Calculated properties

## hexagonal NbMn6Ge6 in P6/mmm
r²SCAN results
formation energy from the elements: -0.2 eV/atom

## orthorhombic Ce2Cu2Hg in Cmmm
r²SCAN results
formation energy from the elements: -0.3 eV/atom

## Ba3N2 in R-3c
r²SCAN results
formation energy from the elements: -0.5 eV/atom
measured: Ba3N2 (phase not stated): formation enthalpy -364 kJ/mol (298 K)

## orthorhombic ZrTi2Al in Amm2
r²SCAN results
formation energy from the elements: -0.3 eV/atom

## defect chalcopyrite CdGa2S4
r2SCAN+rVV10 results
formation energy from the elements: -0.8 eV/atom

## stannite-type Cu2ZnGeS4
r²SCAN results
formation energy from the elements: -0.6 eV/atom

## YFeCo3B in P6/mmm
r²SCAN results
formation energy from the elements: -0.3 eV/atom

## hexagonal AgCd3 in P-6m2
r²SCAN results
formation energy from the elements: 0.0 eV/atom
measured: AgCd3 (P63/mmc): formation enthalpy -20 kJ/mol (298 K)

## chalcopyrite CaGeN2
r²SCAN results
formation energy from the elements: -0.8 eV/atom

## orthorhombic RbGeBr3 in Pna21
r2SCAN+rVV10 results
formation energy from the elements: -1.2 eV/atom

## hexagonal Li3V2Sb4 in P63/mmc
PBEsol results
formation energy from the elements: -0.3 eV/atom

## orthorhombic MnPd5 in Cmmm
r²SCAN results
formation energy from the elements: -0.3 eV/atom

## tetragonal Tb5GeSi2 in I4/mcm
r²SCAN results
formation energy from the elements: -0.8 eV/atom

## ScInS3 in Cmc21
HSE06+D3 results
formation energy from the elements: -1.4 eV/atom

## V6O13 in C2
HSE06 results
formation energy from the elements: -2.5 eV/atom
measured: V6O13 (C2/m): formation enthalpy -1062 kcal/mol, or -2.424 eV/atom (298 K)

## tetragonal CoGa4Al in I4/mcm
PBEsol results
formation energy from the elements: -0.2 eV/atom